Calculated properties

BaCrS2 (space group P4/nmm), -3% biaxial strain in the (001) plane by PBEsol+DMFT → maximum dynamically screened moment of a d shell in the paramagnetic state 3.668 Bohr magnetons, max. d-shell μ_inst 3.828 Bohr magnetons
YGe3 (space group Cmcm), +1% biaxial strain in the (100) plane by HSE06 → atomic volume 20.8 Å3/atom
InAl3P2SbAs (space group Cm), -2% biaxial strain in the (100) plane by HSE06 → unit-cell parameter a 13.66 Å, b 4.016 Å, cell parameter along the c axis 6.975 Å, crystallographic density Dx 4.002 g/cm^3, mean nearest-neighbour (NN) spacing 2.418 Å, shortest bond length from As to its first coordination sphere 2.423 Å
ZnN6 (space group C2), at 6 GPa by PBEsol → average electron effective mass 0.90 m_0
MgLaAgGa2 (space group I-4m2), on the lattice of MgLaAgSi2 by r2SCAN → density of states within about 0.2 eV of the Fermi energy 0.402 states/eV per atom
SnSi2O4 (space group Pmc2_1) by PBEsol → density of states within about 0.4 eV of the Fermi energy 0.127 states/eV per atom
MnFe2Pt2Pd5 (space group P4mm), -0.8% biaxial strain in the (001) plane by LDA → total magnetic moment per atom 1.16 μB/atom
carbonyl sulfide (COS) (space group R3m) by r²SCAN+D3(BJ) → E_f -0.60 eV atom⁻¹